Calculated properties

Within r²SCAN+U, Ag2Mn(BO3)2 (space group R-3) (at T = 600 K) is found to have a median speed (heat carriers along the best direction) of 2.1 km/s and a median lifetime (heat carriers along the best direction) of 0.58 ps.

Within r2SCAN, Ca2BiO2(AsO4) (space group Cmc21) is found to have a strongest infrared line of 335 cm-1, a strongest infrared line's intensity of 891 km/mol, a total infrared intensity of 6196 km/mol and a highest polar longitudinal frequency of 854 cm-1.

Within r2SCAN, orthorhombic Sr2Si is found to have a highest phonon frequency of 252 cm-1, a highest longitudinal phonon frequency at gamma of 252 cm-1, a mean phonon frequency of 128 cm-1, a Debye temperature of the mean phonon frequency of 245 K, a widest phonon gap of 19 cm-1 and a zero point energy of 23.7 meV/atom.

Y2Cu2O5 (space group C2/m) was studied in HSE06, where its electronic permittivity equals 4.68, its refractive index equals 2.16, its birefringence equals 0.431, its reflectance below the gap equals 0.135 and its electronic polarisability equals 14.4 Å³ per formula unit.

Zn5SeS4 (space group P3m1) was studied in r2SCAN, where its mean on site force constant (Zn) equals 110 N/m, its mean on site force constant (Se) equals 158 N/m and its mean on site force constant (S) equals 148 N/m.

PbBAsO5 (space group P31) was studied in r2SCAN, where its largest shear thickness coupling k2 equals 0.5 %, its largest clamped film e31f equals 0.29 C/m² and its largest harvesting figure equals 0.52 GPa.

Within r2SCAN, CaBiO3 (space group R3) (at 300 K) is found to have a frequency below which heat is carried (50%) of 47 cm-1 and a frequency below which heat is carried (90%) of 104 cm-1.

Within r2SCAN, Lu2MgS4 thiospinel is found to have an isochoric specific heat at 298 K of 0.317 J/(g K).

CsV3[BP2O8(OH)2]2·2H2O (space group C2/m) was studied in r²SCAN+U (remark: without LO-TO splitting), where its top optical phonon equals 3506 cm-1.

Within HSE06 with spin–orbit coupling, negative charge carriers (e⁻) in Ca4P6N12S (space group I-43m) is found to have a Seebeck coefficient at 600 K (doping 1e+18 per cm³) of -513 μV/K, a Seebeck coefficient at 600 K (doping 1e+19 per cm³) of -318 μV/K, a Seebeck coefficient at 600 K (doping 1e+20 per cm³) of -149 μV/K and a Seebeck coefficient at 600 K (doping 1e+21 per cm³) of -43 μV/K.

MnCr2Se4 (space group C2/m) (at T = 300 K) was studied in r2SCAN, where its cubic forces at classical thermal displacements percent of harmonic equals 18, its four phonon percent of heat carrying phonons scattering equals 7 and its tunnelling percent of conductivity equals 3.

Within r2SCAN, Y3Ga5SiO14 (space group P3) (remark: without LO-TO splitting) is found to have a top optical phonon of 940 cm-1.